## Al(NMe2)3 adsorbed on Si(100)-(2×1), with one OH and one H on each dimer, and every OH on the same side of the row, coverage 0.85 per nm², reacted: AlC6H19N3 (with H from the surface, on O)
r2SCAN+rVV10 results
remark: not checked against measurements; counts from the monomer, though the vapour can be largely dimers; other products may be lower
ΔE_ads, reactive, from the gas phase (exothermic < 0): -3.05 eV

## Cl2 adsorbed on bare GaN(10-10), coverage 1.01 per nm², reacted: split into Cl (on N) and Cl (on Ga), 1 Cl-Cl bond opened
ωB97M-V//r2SCAN+rVV10 results
remark: not checked against measurements; other products may be lower
ΔE_ads, reactive, from the gas phase (exothermic < 0): -3.26 eV